First-principles data

| Crystal | Symmetry | Functional | Energy of mixing from Bi2SSe2 and Sb2SSe2 in the R-3m structure [meV/atom] |
|---|---|---|---|
| BiSbSSe2 | P2/m | HSE06+D3(BJ) | 0.648 |